DFT results

At the hybrid DFT (HSE06) level, Ca on Y's site next to Ca on Y's site in cubic Y2O3 (Ia-3) shows a binding energy (Ca(Y)^{0} + Ca(Y)^{0} → (Ca(Y)–Ca(Y))^{0}, > 0 is attractive) of 0.68 eV and a binding energy (Ca(Y)^{-1} + Ca(Y)^{-1} → (Ca(Y)–Ca(Y))^{-2}, > 0 is attractive) of -0.37 eV.